[r2SCAN meta-GGA] ZnSnGeO₅ (C2/c): mean Zn-site bond distance (CN = 5) = 2.110 Å